Calculated properties

- NaMgYI6 [P312]: hybrid DFT (HSE06) calculated smallest direct gap 3.966 eV
- Sr2PbB3P3O15 [C2], +2% uniaxial deformation along [100]: DFT (r2SCAN) calculated smallest direct gap 5.782 eV